First-principles data

We ran r2SCAN on FeLu₁₂O₂₈Ta₃ in No. 5 (remark: the magnetic order is undecided) and found that its net magnetization is 0.1 Bohr magnetons per atom.
When the Li interstitial (Liᵢ) in BiIn₃Te₄ in No. 139 is calculated with r2SCAN+rVV10 (remark: sensitive to the k-mesh), the binding energy E_b of one inserted Li atom is 0.64 eV and the insertion voltage for a single Li atom is 0.64 V.
We ran r2SCAN+rVV10 on AlGeTe₃ in No. 162 and found that its volume per atom is 30 Å3/atom.
We ran a constant relaxation time in r2SCAN on ordered CdTe₀.₂Se₀.₈ in No. 156 (temperature: 300, doping: 20) and found that its constant-relaxation-time thermoelectric power for 10²⁰ holes/cm³ at room temperature is 91 μV K⁻¹.